DFT results

crystal; space group; case; theory; largest spin moment on one atom [μB]; energy relative to the unstrained cell [meV/atom]; uniaxial stress, positive in tension [GPa]
Lu2MnS4; Fd-3m; +0.5% uniaxial strain along [110]; GGA-PBEsol; 4.220; 0.107; 0.362